Computed values

| Compound | Space group | System | Functional | Result |
|---|---|---|---|---|
| Pd2PbBi | Cm | (001) surface, slab: large | RPBE | adsorption energy of H by RPBE 0.08 eV; adsorption energy of CO by RPBE -0.56 eV; adsorption energy of H less that of CO by RPBE 0.64 eV |
| Mg₂HgSe₃ | Cc | - | r²SCAN | bulk modulus 49 GPa |
| Mg₂SnO₄ | Pbam | - | HSE | volume 11.1 Å³/atom |
| La₂Cu₅Ga₃ | P4mm | - | r²SCAN | density 7.40 g/cm³; energy above competing phases 46 meV/atom; cohesive energy 3.96 eV/atom; states at Fermi level 0.50 per eV per atom |
| Rb₂SnAs₂ | Ibam | - | r2SCAN+rVV10 | shear modulus 7 GPa; Young's modulus 19 GPa |
| CuIn₃P₂S₂ | P4̄m2 | - | r²SCAN | volume 23.4 Å³/atom |
| ZrVGe | I4/mmm | (112) surface | GGA-PBEsol | surface energy 2.10 J/m2 |
| CaIrB | Cmce | - | r²SCAN | formation energy -0.64 eV/atom |
| Ir₂Ga₅ | C2/c | (111̄) surface plane | r²SCAN | work function 4.27 eV |
| ordered Hf₀.₅Zr₀.₅N | R3̄m | - | r²SCAN | elongation of the equilibrium shape 1; flatness of the equilibrium shape 1; share of the equilibrium shape on its main form of face 99 %; mean surface energy of the equilibrium shape 1.62 J/m²; formation energy of a 5 nm particle -1.742 eV per atom |
| BaGaN | C2/m | - | HSE | magnetic moment 0.00 μB/atom |
| PdSnF₆ | R3̄ | - | r²SCAN | volume 14.1 Å³/atom |